DFT results

- gaseous OsCl3⁻, quintet, anion of: osmium trichloride: ωB97X-D3(BJ) Os-Cl distance (center to ligand) 2.337 Å, Cl-Os-Cl angle 120 degrees
- gaseous OsCl4⁺, doublet, cation of: osmium tetrachloride: ωB97X-D3(BJ) Os-Cl distance (center to ligand) 2.145 Å, smallest Cl-Os-Cl angle 107 degrees, largest Cl-Os-Cl angle 113 degrees